Computed values

crystal; symmetry; case; functional; remark; highest Γ-point phonon frequency [1/cm]
NiSi2; Fm-3m; +2% biaxial strain in the (001) plane, other dimensions held; GFN1-xTB (tight binding); without LO-TO splitting; 169